Calculated properties

[r²SCAN] rhombohedral Pt2MgLi2Si2 (R-3m): electric field gradient V_zz at Li = -0.04 ×10²¹ V/m², electric field gradient V_zz at Mg = 0.77 ×10²¹ V/m², η_Q(Mg) = 0.00, magnitude of C_Q(Mg) = 3.72 MHz, highest NQR transition frequency for Mg = 1.12 MHz, electric field gradient V_zz at Si = 6.77 ×10²¹ V/m²
[r²SCAN] tetragonal Pt2LaSr (P4/mmm): electric field gradient V_zz at Sr = 0.02 ×10²¹ V/m², electric field gradient V_zz at La = 3.31 ×10²¹ V/m², η_Q(La) = 0.00, magnitude of C_Q(La) = 16.5 MHz, highest NQR transition frequency for La = 3.53 MHz